| compound | symmetry | system | functional | remark | result |
|---|---|---|---|---|---|
| TiMnRuSn | F-43m | - | PBEsol+DMFT | - | largest local d moment surviving at long times in the paramagnet 1.264 μ_B; largest instantaneous d-shell magnetic moment 2.263 μ_B; quasi-particle mass in units of the bare band mass 2.026 |
| Ti2MoAl | P4/mmm | - | r2SCAN+SOC | - | atomic volume 16.0 Å³ per atom |
| Ca2MgAg3 | P-3m1 | - | r2SCAN | - | density of states N(E) averaged over approximately EF ± 0.4 eV 0.500 states/eV per atom |
| CoNbSi | P4/nmm, No. 129 | substitutional indium impurity at the silicon site, 1 in every 8 substituted | PBEsol | - | density of states N(E) averaged over approximately EF ± 0.4 eV 0.542 states/eV per atom |
| Mg3Y3PdAuCu | P3 | neutral Y interstitial, 27-atom cell | PBEsol | doubtful: a label or description may not fit the structure that was computed | density of states N(E) averaged over approximately EF ± 0.4 eV 0.693 states/eV per atom |
| CoMoNi₂Si₅(0 1 0) slab | Imm2, No. 44 | slab thickness = 7.6 Å | r2SCAN+rVV10 | doubtful | vacuum work function 4.59 eV |
| Fe₃Ni₂Pt₄(1 0 0) slab | C2/m, No. 12 | slab thickness = 11.8 Å | r2SCAN | - | magnetic moment 1.45 Bohr magnetons per atom |
| InPu(1 1 0) slab | P4/mmm, No. 123 | slab thickness = 6.6 Å | PBEsol | - | vacuum work function 3.59 eV |
| La3NbO7 | C2221 | Sr substituting for La (6-fold site), 16.7% Sr | TASK | - | total spin moment ms of the cell 0.999 μ_B; largest atomic spin magnetic moment 0.175 μ_B |
| Au₄Cu₂Zn₃ | - | (001)-cut slab, about 12 Å thick, orientation given in the ordered crystal's axes, with cadmium in place of the outermost gold | HSE06 | - | density of states N(E) averaged over approximately EF ± 0.2 eV 0.260 states/eV per atom |
| WC-type SeZr | P6̄m2, No. 187 | - | HSE06 | - | computed band gap Eg 0.00 eV |
| IrRu | P6̄m2, No. 187 | - | WC | - | density of states N(E) averaged over approximately EF ± 0.4 eV 0.915 states/eV per atom |
| GaGeLaZn₂(1 0 0) slab | Imm2, No. 44 | slab thickness = 8.5 Å | PBEsol | - | surface energy σ 1.07 J/m² |
| Ga₂Mo₂Ti | P4/mbm, No. 127 | - | r2SCAN | - | atomic volume 15.3 Å³ per atom |
| Pb₈S₅Se₃ | P2/m, No. 10 | - | HSE06 | - | computed band gap Eg 0.84 eV |
| Mg₄O₁₆S₃Te | P4̄3m, No. 215 | - | r2SCAN | - | median optical transition energy 12.72 eV |